Calculated properties

Q: What does DD-PBE0 on HSE06 geometries give for a Mn–Si defect pair (Mn_Ga–Si_Ga) in gallium nitride (charge +1, spin 2, about Cs symmetry, nucleus: Ga with 4 N at 1.94 to 1.95 Å, 3.2 Å from the atom with the most spin, mean of 2 alike) (remark: the sign means little, as η is near 1)?
A: The ⁶⁹Ga quadrupolar coupling constant C_Q is 4.17 MHz.